Crystal; Symmetry; Theory; red-green coordinate a* minus yellow-blue coordinate b*
Li₆Pt₇Al₁₆; R3̄m, no. 166; DFT-r2SCAN; -1